DFT results

| Compound | Symmetry | Case | Functional | Remark | Result | expt. |
|---|---|---|---|---|---|---|
| cubic ZnBe3O4 | P-43m, #215 | - | r²SCANh | - | energy of formation -2.54 eV/atom | - |
| BOF | I4mm | - | r²SCAN0 | - | energy of formation -2.77 eV/atom | BOF (phase not stated): formation enthalpy = -2.826 eV/atom (298.15 K, solution calorimetry) |
| Ca3V2O8 | C2/m | - | DFT (r2SCAN) | - | volume 12.9 Å³/atom | - |
| NaCrPO4 | P21/m | - | r²SCAN+U+rVV10 | - | largest atomic moment 3.10 μB; magnetisation 0.00 T; lead of parallel spins over the best other order -11 meV per magnetic atom | - |
| orthorhombic Sr2CuPtO5 | Cmmm, #65 | - | DFT (r2SCAN) | the magnetic order is undecided | net moment 0.04 μB/atom | - |
| triclinic NaReOCl4 | P1, #1 | - | r²SCAN+rVV10 | - | volume 22.6 Å³/atom | - |
| hexagonal LuCoPb | P-62m, #189 | - | DFT (r2SCAN) | - | largest atomic moment 1.50 μB; magnetisation 0.09 T; size of the spin polarisation at Fermi level 12 %; lead of parallel spins over the best other order -30 meV per magnetic atom | - |
| hexagonal YPtSi | P-6m2, #187 | - | DFT (r2SCAN) | - | energy of formation -1.25 eV/atom | - |
| hexagonal RbNa2Be3Sb3 | P-62m, #189 | - | HSEsol | - | computed least direct gap 1.34 eV; density 3.81 g/cm³; energy above competing phases 53 meV/atom | - |
| hexagonal UHgP | P63/mmc, #194 | - | DFT-PBE | - | volume 20.9 Å³/atom | - |
| rhombohedral La7Pt4As6 | R-3m, #166 | - | DFT (r2SCAN) | - | computed band gap 0.00 eV | - |
| tetragonal CsSrBrCl2 | P4/mbm, #127 | - | r²SCAN+rVV10 | - | volume 36.6 Å³/atom | - |
| FeTi2O5 | Cc | - | r²SCAN+U | - | energy of formation -2.84 eV/atom | - |
| monoclinic Cs2RbI3 | C2/m, #12 | - | HSEsol | - | energy of formation -1.67 eV/atom | - |
| monoclinic La3BiSe3 | C2, #5 | - | r²SCAN+rVV10 | - | density 7.19 g/cm³; energy above competing phases 13 meV/atom; cohesive energy 5.38 eV/atom | - |
| BaCaMn2O6 | P31c | - | r²SCAN+U | - | density 5.27 g/cm³; energy above competing phases 71 meV/atom | - |
| hexagonal RbNaTe2 | P63/mmc, #194 | - | r²SCAN+rVV10 | - | volume 40.1 Å³/atom | - |
| hexagonal cesium vanadium trichloride | P63/mmc, #194 | - | r²SCAN+U | - | net moment 0.00 μB/atom | - |
| Ru8B7P | Amm2 | compare: mixture | DFT-PBEsol | - | volume in PBEsol 10.34 Å³ per atom; formation energy in PBEsol -0.365 eV per atom | - |
| monoclinic Na2OsTaO6 | C2/m, #12 | - | DFT (r2SCAN) | - | net moment 0.00 μB/atom | - |
| monoclinic CuNiF6 | P21/c, #14 | - | r²SCAN+U | - | energy above competing phases 12 meV/atom | - |
| monoclinic SrZrF5 | C2/c, #15 | - | DFT (r2SCAN) | - | volume 18.1 Å³/atom | - |
| YCl3 | C2/m | - | DFT-PBE | - | net moment 0.00 μB/atom | - |
| trigonal PbCdSe2 | P3m1, #156 | - | r²SCAN+rVV10 | - | mass that the first step takes up as O2 10.1 % | - |
| trigonal Hf2ON2 | P-3m1, #164 | - | DFT (r2SCAN) | - | computed band gap 2.15 eV | - |
| hexagonal NaBeAs | P-6m2, #187 | - | HSEsol | - | computed band gap 1.01 eV | - |
| orthorhombic LiTaS3 | Cmcm, #63 | - | DFT (r2SCAN) | - | energy of formation -1.21 eV/atom | - |
| Li2CrO3 | C2/m | - | DFT (r2SCAN) | - | computed band gap 0.57 eV | - |
| rhombohedral Mg5PbBi2 | R3m, #160 | - | DFT (r2SCAN) | - | density 5.49 g/cm³; energy above competing phases 56 meV/atom; cohesive energy 2.20 eV/atom; states at Fermi level 0.06 per eV per atom | - |
| Ba4Mn3O10 | Cmce | - | r²SCAN+U | - | net moment 0.00 μB/atom | - |
| rhombohedral NiWMoO7 | R3, #146 | - | r²SCAN+U | the magnetic order is undecided | largest atomic moment 1.72 μB; magnetisation 0.13 T; lead of parallel spins over the best other order 0.0 meV per magnetic atom | - |
| lizardite-type Co3Si2O5(OH)4 | P31m, #157 | - | DFT (r2SCAN) | - | energy of formation -1.74 eV/atom | - |